barium antimonide (BaSb3) (space group C2/m, No. 12) was studied in r2SCAN+rVV10, from the optical spectrum, where its free-carrier plasma energy equals 1.67 eV.
Within r2SCAN, from the optical spectrum, Y2Pt2Pb intermetallic (space group P4/mbm, No. 127) is found to have a free-carrier plasma energy of 4.66 eV.